Calculated properties

rev-vdW-DF2 on r2SCAN+rVV10 geometries predicts that one Na atom on substrate-free monolayer 1H-MoS2 with an isolated O_S point defect in the top S sublayer (remark: the same calculation in r2SCAN+rVV10 missed its lab check) has a maximum binding energy over all sites, relative to the free atom (positive = bound) of 1.58 eV, an energy of the transition state for crossing the sheet, with the free atom as zero of 6.06 eV, an energy at the most stable site relative to an adatom on the pristine sheet of -0.40 eV and a transition-state energy for passing through the sheet, relative to an adatom on the pristine sheet of 7.24 eV.
r2SCAN with HSE06 band edges predicts that the manganese interstitial (Mn_i) in gallium arsenide GaAs (remark: a lower state may be missing; a further charge may be stable) has a maximum stable charge state of 2 e and a minimum stable charge q_min of 0.00 e.
BEEF-vdW + harmonic transition-state theory on rescaled rev-vdW-DF2 geometries and vibrations gives outward diffusion of H at the Al-terminated γ-TiAl(110) surface (indices of the four-atom cell, 1.5 H atoms/nm², from its most stable site up to 2.15 Å deep to that on the surface, no tunneling) (remark: not checked against measurements) a log₁₀ rate constant (s⁻¹) at 200 °C of 7.4, a log₁₀ rate constant (s⁻¹) at 300 °C of 8.4 and a log₁₀ rate constant (s⁻¹) at 400 °C of 9.0.
r2SCAN on r2SCAN+rVV10 geometries predicts that a C atom (bonded to H and 2 C; one of 4 alike) of intact adsorbed benzotriazole on (2×2) phase of fcc-site O on Ir(111) at 1/4 ML coverage (adsorption density 0.98 nm⁻²) has a ground-state Bader charge of C of 0.04 e and a max–min spread in initial-state C 1s chemical shifts among like atoms of 0.24 eV.
r²SCAN gives Ni at the Σ7 (321) symmetric tilt boundary with a [-111] tilt axis in bcc tungsten (substitutional at W site, 1.06 solute atoms/nm²) a closest Ni-W approach of 2.48 Å, a Bader charge of the Ni solute of -0.55 e and an extra boundary-normal displacement of the grains compared with the clean boundary (positive = expansion) of -0.07 Å.
a collision-limit estimate on r2SCAN-D4//PBE0-D3(BJ) predicts that the gas-phase reaction ZnMe(OSiH3) → ZnMe + OSiH3 (remark: not checked against measurements) has a log10(k∞,max/s⁻¹) at 200 °C of -30.7, a log10(k∞,max/s⁻¹) at 300 °C of -22.3 and a log10(k∞,max/s⁻¹) at 400 °C of -16.3.
HSE06 gives a vacant silicon site (VSi) in beta-Si3N4 (spin-polarized, total moment 1 μB at charge state -3 and 0 μB at charge state -4) (remark: an unsure charge correction; such values missed their lab check) an E(q = -3, Req of q = -4) − E(q = -3, Req of q = -3) of 0.78 eV, an electron–phonon coupling strength (Huang–Rhys factor) in charge state -3, from the geometry of charge state -4 of 12, a ħΩ (charge -3, -3/-4 configuration coordinate) of 56 meV, an E(q = -4, Req of q = -3) − E(q = -4, Req of q = -4) of 0.88 eV, an electron–phonon coupling strength (Huang–Rhys factor) in charge state -4, from the geometry of charge state -3 of 13 and a ħΩ (charge -4, -3/-4 configuration coordinate) of 60 meV.
r2SCAN + Boltzmann transport with electron-phonon scattering gives Zr2Al intermetallic in I4/mcm (remark: this method missed its lab check) an electron-phonon resistivity at 295 K along [100] of 52.2 micro-ohm cm, a c-axis phonon-limited resistivity at 295 K of 31.8 micro-ohm cm, a phonon-limited resistivity 3/Tr(σ) at 295 K of 43.0 micro-ohm cm and an electron mean free path at 295 K, ρλ/ρph of 2.97 nm.
transition-state theory with Eckart tunneling on ωB97M-V//ωB97X-D3(BJ) gives the gas-phase reaction Hf(CH3O)3Cp + HOSiH2OSiH2OH → Hf(OSiH2OSiH2OH)(CH3O)3 + CpH (path: direct proton transfer from the second OH; second reactant: a molecular model of a pair of neighbouring silanols; surface modeled: silica) (remark: not checked against measurements) a log₁₀ of the rate coefficient in cm³ molecule⁻¹ s⁻¹ at 100 °C in the high-pressure limit of -17.1, a log₁₀ of the rate coefficient in cm³ molecule⁻¹ s⁻¹ at 200 °C in the high-pressure limit of -17.2, a log₁₀ of the rate coefficient in cm³ molecule⁻¹ s⁻¹ at 300 °C in the high-pressure limit of -17.3 and a log₁₀ of the rate coefficient in cm³ molecule⁻¹ s⁻¹ at 400 °C in the high-pressure limit of -17.3.
DD-RSH-CAM predicts that the oxygen interstitial (O_i) in B3 AlP (remark: a lower state may be missing; this method missed its lab check) has a (0/2−) thermodynamic transition level above the valence band edge of 1.89 eV and a (0/2−) thermodynamic transition level below the conduction band edge of 0.60 eV.
r2SCAN+rVV10 predicts that a single Mo adatom on one layer of pseudomorphic Cu on Ru(0001) (remark: the adatom is metastable, as it's lower once it enters or rearranges the surface; it's partly embedded in the top layer; the added element's arrangement is assumed) has a place-exchange energy with a surface atom of -1.601 eV.
HSE06 predicts that a native silicon interstitial (Si_i) in 3C-SiC (3C polytype, charge +1, spin 1/2, about Cs symmetry, nucleus: Si with 4 C at 1.80 to 1.93 Å and 1 Si at 2.32 Å, 2.32 Å from the atom with the most spin) (remark: this charge is never the stable one; the state is in doubt; the isotropic part lacks core polarization) has a weakest principal silicon-29 hyperfine coupling of -40.8 MHz, a ²⁹Si principal hyperfine coupling constant (intermediate in magnitude) of -41.4 MHz and a ²⁹Si principal hyperfine coupling constant of largest magnitude of -42.1 MHz.
r2SCAN+rVV10 gives an O atom (in Cl3HHfLaO2; bonded to Hf and La) of the adsorbed product of the step La-O-H* + HfCl4 → La-O-HfCl3* + HCl (earlier: LaCp3 binds at O-H and loses Cp as CpH, then H2O replaces the grafted group's Cp with OH, releasing CpH (twice)) on α-cristobalite SiO2(101) with 4.9 single silanols per nm² (coverage 0.61 per nm²) (remark: the product may have lower forms) an oxygen–hafnium bond length of 1.83 Å, an oxygen–lanthanum bond length of 2.37 Å and a vertical offset Δz from the highest non-H atom of the pre-adsorption surface of 0.4 Å.
r2SCAN+rVV10 on rescaled rev-vdW-DF2 geometries gives Sc in place of one Mo atom 4.4 Å below the Mo(110) surface (remark: the same calculation in rev-vdW-DF2 missed its lab check on pure metals) a ΔE_sub (Sc from Sc(s), Mo to Mo(s)) of -0.14 eV.
r²SCAN predicts that an O atom (bonded to 1 In, 1 Ga and 1 Zn at 1.88 to 2.13 Å) in amorphous mixed oxide of indium, gallium and zinc in the atomic proportions 1:1:2 (quenched structure 1, no defects) (remark: such values missed their lab check; a learned potential made the glass; the sign means little, as η is near 1) has an oxygen-17 quadrupolar coupling C_Q of -2.54 MHz and a quadrupole asymmetry parameter η of 0.99.
PBE0-D3(BJ)/SMD//B3LYP-D4 predicts that the aqueous cleavage of the Si-N bond of Si(NH2)(OH)2-NHSiH3 (a cluster model of silicon nitride) by H3PO4 (3 further explicit waters, etchant at 1 mol/L, associative path) (remark: this method missed its lab check) has a product-complex free energy at 25 °C, referenced to the free reactants of -35.0 kJ mol⁻¹.